{"compound": "Cd8S3SeTe4", "space_group": "P3m1", "method": "DFT-PBEsol", "elastic modulus C44 [GPa]": 11.84, "isotropic Poisson ratio (VRH)": 0.365, "polycrystalline longitudinal sound velocity [km s⁻¹]": 3.452, "polycrystalline transverse sound velocity [km s⁻¹]": 1.589, "elastic Debye temperature θD [K]": 172.2}
{"compound": "Mg2ScWS6", "space_group": "R3", "method": "PET-OMAD-S (machine-learned potential)", "elastic modulus C44 [GPa]": 46.55, "highest zone-center phonon frequency of the computed cell [1/cm]": 407.3, "isotropic Poisson ratio (VRH)": 0.304, "polycrystalline longitudinal sound velocity [km s⁻¹]": 5.715, "polycrystalline transverse sound velocity [km s⁻¹]": 3.031, "elastic Debye temperature θD [K]": 375.5}
{"compound": "Ni3O8", "space_group": "R-3", "method": "SevenNet-l3i5 (machine-learned potential)", "remark": "not the ground state", "elastic modulus C44 [GPa]": 45.29, "isotropic Poisson ratio (VRH)": 0.305, "polycrystalline longitudinal sound velocity [km s⁻¹]": 5.955, "polycrystalline transverse sound velocity [km s⁻¹]": 3.153, "elastic Debye temperature θD [K]": 478.9}
{"compound": "In5GaSb6", "space_group": "P3m1", "method": "DFT-PBEsol", "elastic modulus C44 [GPa]": 16.86, "isotropic Poisson ratio (VRH)": 0.295, "Vickers hardness (empirical model) [GPa]": 3.100, "polycrystalline longitudinal sound velocity [km s⁻¹]": 3.531, "polycrystalline transverse sound velocity [km s⁻¹]": 1.905, "elastic Debye temperature θD [K]": 196.2}
{"compound": "MgAl2Se4", "space_group": "I-4", "method": "PET-OMat-S (machine-learned potential)", "elastic modulus C44 [GPa]": 29.99, "isotropic Poisson ratio (VRH)": 0.252, "polycrystalline longitudinal sound velocity [km s⁻¹]": 4.101, "polycrystalline transverse sound velocity [km s⁻¹]": 2.362, "elastic Debye temperature θD [K]": 263.0}
{"compound": "SrCaAsBr", "space_group": "R3m", "method": "PET-MAD-S 1.6+D3(BJ) (machine-learned potential)", "elastic modulus C44 [GPa]": 20.79, "isotropic Poisson ratio (VRH)": 0.240, "polycrystalline longitudinal sound velocity [km s⁻¹]": 3.937, "polycrystalline transverse sound velocity [km s⁻¹]": 2.304, "elastic Debye temperature θD [K]": 244.8}
{"compound": "Zn4S2SeTe", "space_group": "P-4m2", "method": "Stillinger-Weber (force field)", "elastic modulus C44 [GPa]": 40.72, "isotropic Poisson ratio (VRH)": 0.328, "polycrystalline longitudinal sound velocity [km s⁻¹]": 5.343, "polycrystalline transverse sound velocity [km s⁻¹]": 2.704, "elastic Debye temperature θD [K]": 317.5}
{"compound": "Zr2CrN", "space_group": "R-3m", "method": "SevenNet-0 (machine-learned potential)", "elastic modulus C44 [GPa]": 20.12, "isotropic Poisson ratio (VRH)": 0.353, "polycrystalline longitudinal sound velocity [km s⁻¹]": 4.843, "polycrystalline transverse sound velocity [km s⁻¹]": 2.311, "elastic Debye temperature θD [K]": 305.1}
{"compound": "HgZn3Se2Te2", "space_group": "R3m", "method": "Stillinger-Weber (force field)", "elastic modulus C44 [GPa]": 23.40, "isotropic Poisson ratio (VRH)": 0.332, "polycrystalline longitudinal sound velocity [km s⁻¹]": 3.980, "polycrystalline transverse sound velocity [km s⁻¹]": 1.997, "elastic Debye temperature θD [K]": 223.3}
{"compound": "VAu", "space_group": "P4/nmm", "method": "DFT-r2SCAN", "remark": "doubtful", "elastic modulus C44 [GPa]": 92.99, "isotropic Poisson ratio (VRH)": 0.338}
{"compound": "Mg2SnSiN4", "space_group": "I-42m", "method": "PET-OMAD-S (machine-learned potential)", "elastic modulus C44 [GPa]": 106.5, "isotropic Poisson ratio (VRH)": 0.276}
{"compound": "CaAgZnSi2", "space_group": "I-4m2", "method": "PET-OMat-S (machine-learned potential)", "elastic modulus C44 [GPa]": 47.18, "isotropic Poisson ratio (VRH)": 0.254, "polycrystalline longitudinal sound velocity [km s⁻¹]": 5.191, "polycrystalline transverse sound velocity [km s⁻¹]": 2.980, "elastic Debye temperature θD [K]": 370.9}
{"compound": "Zr2Cu3Si", "space_group": "R-3m", "method": "PET-OMat-S (machine-learned potential)", "elastic modulus C44 [GPa]": 59.60, "isotropic Poisson ratio (VRH)": 0.283, "polycrystalline longitudinal sound velocity [km s⁻¹]": 5.364, "polycrystalline transverse sound velocity [km s⁻¹]": 2.949, "elastic Debye temperature θD [K]": 395.5}
{"compound": "Ni5Pd", "space_group": "R32", "method": "SevenNet-l3i5 (machine-learned potential)", "elastic modulus C44 [GPa]": 55.69, "isotropic Poisson ratio (VRH)": 0.357, "polycrystalline longitudinal sound velocity [km s⁻¹]": 5.459, "polycrystalline transverse sound velocity [km s⁻¹]": 2.574, "elastic Debye temperature θD [K]": 380.2}
{"compound": "BaCa2Al", "space_group": "P4/mmm", "method": "MACE-MPA-0 (machine-learned potential)", "elastic modulus C44 [GPa]": 14.49, "isotropic Poisson ratio (VRH)": 0.229, "polycrystalline longitudinal sound velocity [km s⁻¹]": 3.620, "polycrystalline transverse sound velocity [km s⁻¹]": 2.147, "elastic Debye temperature θD [K]": 211.6}
{"compound": "MoPt2Al", "space_group": "P4/mmm", "method": "EAM (force field)", "elastic modulus C44 [GPa]": 65.75, "isotropic Poisson ratio (VRH)": 0.385, "polycrystalline longitudinal sound velocity [km s⁻¹]": 4.217, "polycrystalline transverse sound velocity [km s⁻¹]": 1.822, "elastic Debye temperature θD [K]": 246.6}